{"compound": "K2LiGaF6", "space_group": "Fm-3m, No. 225", "system": "Li-on-K antisite defect (LiK)", "method": "r2SCAN with HSE06 band edges", "(+1/0) donor level above the valence band [eV]": 1.75, "(+1/0) donor level below the conduction band [eV]": 7.28, "(0/−2) transition level above the valence band [eV]": 8.03, "(0/−2) transition level below the conduction band [eV]": 0.99}
{"compound": "LaIrIn2 (100) surface", "space_group": "Cmcm, No. 63", "system": "terminated by LaIrIn2 over LaIrIn2", "method": "r²SCAN", "displacement of surface lanthanum atoms away from the middle of the slab [Å]": -0.05, "displacement of surface iridium atoms away from the middle of the slab [Å]": -0.21, "displacement of surface indium atoms away from the middle of the slab [Å]": 0.09}